Simulation summary

[DFT (r2SCAN)] non-crystalline InGaZnO₄ formed by cooling at 3 kelvin per picosecond, In atom (neighbours O at 2.04, 2.07, 2.11 and 2.11 Å; nearest metal Zn at 3.16 Å; 3.92 Å from the defect) at an O vacancy (charge +2; the missing O was bonded to 3 Ga; nearest metals Ga at 1.7 Å, Ga at 2.1 Å, Ga at 2.7 Å, Ga at 2.7 Å and In at 3.3 Å) (remark: not checked against measurements; a learned potential made the glass; includes a lasting rearrangement of the glass; without the cell's charged background, about 0.2 eV higher per unit of positive charge; with the core hole its sign may differ): initial-state In 1s binding-energy shift (relative to its element's mean in the defect-free film) = 0.32 eV, initial-state In 1s binding-energy shift (relative to the same atom without the defect) = -0.35 eV